Calculated properties

1. N5TiV2Zr2 (R3m, no. 160), +0.75% uniaxial strain along [0001]: DFT (r2SCAN) volume 10.2 Å³ per atom
2. monoclinic Ga2O3: MACE-MPA-0 (machine-learned potential) energy relative to the R-3c structure -28.20 meV/atom